First-principles data

## AlFeSr₂O₆ in Fm3̄m, cubic, temperature: 300
hybrid DFT (HSE06) results
fractional four-phonon scattering rate Γ_4/Γ_tot of heat-carrying phonons at room temperature from the HSE06 Boltzmann transport equation (BTE): 8.8 %
cutoff MFP giving half of the total lattice thermal conductivity at room temperature by the BTE with the HSE06 hybrid functional: 10.9 nm

## ilmenite-type SnMnO₃ in R3̄, rhombohedral, temperature: 300
hybrid DFT (HSE06) results
fractional four-phonon scattering rate Γ_4/Γ_tot of heat-carrying phonons at room temperature from the HSE06 Boltzmann transport equation (BTE): 8.0 %
cutoff MFP giving half of the total lattice thermal conductivity at room temperature by the BTE with the HSE06 hybrid functional: 56.4 nm

## Al₆Ca₄O₁₃ in I4̄3m, cubic
hybrid DFT (HSE06) results
fractional four-phonon scattering rate Γ_4/Γ_tot of heat-carrying phonons at room temperature from the HSE06 Boltzmann transport equation (BTE): 6.6 %

## GaFeBi₂O₆ in P1, triclinic, temperature: 300
hybrid DFT (HSE06) results
fractional four-phonon scattering rate Γ_4/Γ_tot of heat-carrying phonons at room temperature from the HSE06 Boltzmann transport equation (BTE): 21.7 %
cutoff MFP giving half of the total lattice thermal conductivity at room temperature by the BTE with the HSE06 hybrid functional: 17.8 nm

## VTiO₃ in R3̄, rhombohedral, temperature: 300
hybrid DFT (HSE06) results
fractional four-phonon scattering rate Γ_4/Γ_tot of heat-carrying phonons at room temperature from the HSE06 Boltzmann transport equation (BTE): 3.5 %
cutoff MFP giving half of the total lattice thermal conductivity at room temperature by the BTE with the HSE06 hybrid functional: 59.8 nm

## rutile-type CoF₂, temperature: 300
hybrid DFT (HSE06) results
fractional four-phonon scattering rate Γ_4/Γ_tot of heat-carrying phonons at room temperature from the HSE06 Boltzmann transport equation (BTE): 9.9 %
cutoff MFP giving half of the total lattice thermal conductivity at room temperature by the BTE with the HSE06 hybrid functional: 14.7 nm

## V₂MnO₅ in Cmcm, orthorhombic, temperature: 300
hybrid DFT (HSE06) results
fractional four-phonon scattering rate Γ_4/Γ_tot of heat-carrying phonons at room temperature from the HSE06 Boltzmann transport equation (BTE): 21.5 %
cutoff MFP giving half of the total lattice thermal conductivity at room temperature by the BTE with the HSE06 hybrid functional: 17.5 nm

## V₂Mg₂CuO₈ in P2₁/c, monoclinic, temperature: 300
hybrid DFT (HSE06) results
fractional four-phonon scattering rate Γ_4/Γ_tot of heat-carrying phonons at room temperature from the HSE06 Boltzmann transport equation (BTE): 6.9 %
cutoff MFP giving half of the total lattice thermal conductivity at room temperature by the BTE with the HSE06 hybrid functional: 48.9 nm

## CoSrBaN₂ in C2/m, monoclinic, temperature: 300
hybrid DFT (HSE06) results
fractional four-phonon scattering rate Γ_4/Γ_tot of heat-carrying phonons at room temperature from the HSE06 Boltzmann transport equation (BTE): 6.7 %
cutoff MFP giving half of the total lattice thermal conductivity at room temperature by the BTE with the HSE06 hybrid functional: 28.3 nm

## SnCr₂SeO₈ in Cmmm, orthorhombic, temperature: 300
hybrid DFT (HSE06) results
fractional four-phonon scattering rate Γ_4/Γ_tot of heat-carrying phonons at room temperature from the HSE06 Boltzmann transport equation (BTE): 4.0 %
cutoff MFP giving half of the total lattice thermal conductivity at room temperature by the BTE with the HSE06 hybrid functional: 94.1 nm

## Ir₂Ba₃O₉ in R3̄c, rhombohedral, temperature: 300
hybrid DFT (HSE06) results
fractional four-phonon scattering rate Γ_4/Γ_tot of heat-carrying phonons at room temperature from the HSE06 Boltzmann transport equation (BTE): 13.4 %
cutoff MFP giving half of the total lattice thermal conductivity at room temperature by the BTE with the HSE06 hybrid functional: 3.8 nm

## MgTiVP₃O₁₂ in R3c, rhombohedral, temperature: 300
hybrid DFT (HSE06) results
fractional four-phonon scattering rate Γ_4/Γ_tot of heat-carrying phonons at room temperature from the HSE06 Boltzmann transport equation (BTE): 10.5 %
cutoff MFP giving half of the total lattice thermal conductivity at room temperature by the BTE with the HSE06 hybrid functional: 36.6 nm

## Mn₃Ni₂O₈ in R3̄m, rhombohedral, temperature: 300
hybrid DFT (HSE06) results
fractional four-phonon scattering rate Γ_4/Γ_tot of heat-carrying phonons at room temperature from the HSE06 Boltzmann transport equation (BTE): 3.7 %
cutoff MFP giving half of the total lattice thermal conductivity at room temperature by the BTE with the HSE06 hybrid functional: 50.9 nm